Computed values

Compound  Space group  Method  Remark  Enthalpy of formation [eV/atom]  expt.
SnCdGe2O7  C2  GGA-PBE  doubtful: it includes the strain energy of another functional's geometry  -1.50  -
HfSSe  P3m1  PET-OMAD-S+D3(BJ) (machine-learned potential)  -  -1.51  -
ordered Cd0.2Hg0.8Te  I-4m2  GGA-PBE  -  -0.22  -
NaSbSSe  R3m  GGA-PBE  -  -0.64  -
chalcopyrite CdGeP2  I-42d  PET-MAD-S 1.6 (machine-learned potential)  -  -0.17  formation enthalpy = -97.2 kJ/mol
Cs2Se3  Cmc21  DFT-LDA  -  -0.87  -
ordered LaIn4.5Ga1.5  Cm  revPBE  doubtful: it includes the strain energy of another functional's geometry  -0.24  -
FeNi  P-6m2  GGA-PBE  doubtful: it includes the strain energy of another functional's geometry  0.02  -